DFT results

| Crystal | Symmetry | Case | Functional | Remark | Result |
|---|---|---|---|---|---|
| (10-11)-oriented intermetallic CoNi<sub>2</sub>Al<sub>2</sub> surface | R-3m | slab thickness = 9.1 Å | r2SCAN+rVV10 | - | density of states within about 0.2 eV of the Fermi level 0.685 states/eV per atom; spin polarisation near the Fermi level -35.04 %; largest spin moment on one atom 1.309 μB |
| V8Ni | I4/mmm | (100) surface, 13.0 Å film | r2SCAN meta-GGA | doubtful: the cells may be in different spin or electronic states, so their differences needn't come from the stated change | density of states within about 0.2 eV of the Fermi level 1.039 states/eV per atom |
| intermetallic Sc<sub>4</sub>ZrAg | P4/mmm | - | DFT-LDA | - | density of states within about 0.2 eV of the Fermi level 1.568 states/eV per atom |
| (100)-oriented intermetallic VCr<sub>8</sub> surface | I4/mmm | slab thickness = 8.5 Å | r2SCAN meta-GGA | doubtful: a missing or small moment may come from starting with too little spin, or none | density of states within about 0.2 eV of the Fermi level 0.937 states/eV per atom |